First-principles data

Task: estimate the transition-state theory on rev-vdW-DF2//r2SCAN+rVV10 result for the reaction O-H* + GaMe3 → O-GaMe2* + CH4 (GaMe3 = trimethylgallium) on a-SiO<sub>2</sub> with a surface OH coverage of 4.1 per nm² (cell footprint 1.45 nm², gas pressure set to 10 Pa) (remark: this method missed its lab check on sticking probabilities; one patch of a glass that a learned potential made; the slab has a lower form).
Answer: log10 of the net rate per site in s⁻¹ at 150 °C, for this reaction in the absence of competing ones 3.0, log10 of the net rate per site in s⁻¹ at 250 °C, for this reaction in the absence of competing ones 2.2, log10 of the net rate per site in s⁻¹ at 350 °C, for this reaction in the absence of competing ones 1.7 and log10 of the net rate per site in s⁻¹ at 450 °C, for this reaction in the absence of competing ones 1.4

Q: What does transition-state theory on ωB97M-V//r2SCAN+rVV10 give for the reaction [CHO2]* + Ru(tmm)(CO)3 → [CHO2]Ru(tmm)(CO)2* + CO (Ru(tmm)(CO)3 = tricarbonyl(trimethylenemethane)ruthenium) at a full inhibitor layer of HCOOH (bound by HCOOH + NH2* → CHO2* + NH3; 4.3 per nm²) on amorphous Si<sub>3</sub>N<sub>4</sub> with surface densities of 4.3 NH<sub>2</sub> and 4.3 NH per nm² (cell footprint 1.16 nm², gas pressure set to 10 Pa) (remark: not checked against measurements; an unconfirmed saddle; its edge-sharing tetrahedra may be unusually reactive; one patch of a glass that a learned potential made; the slab has a lower form; with estimated vibrations)?
A: The log10 of the net rate per site in s⁻¹ at 150 °C, for this reaction in the absence of competing ones is -13.8, the log10 of the net rate per site in s⁻¹ at 250 °C, for this reaction in the absence of competing ones is -11.2 and the log10 of the net rate per site in s⁻¹ at 350 °C, for this reaction in the absence of competing ones is -9.4.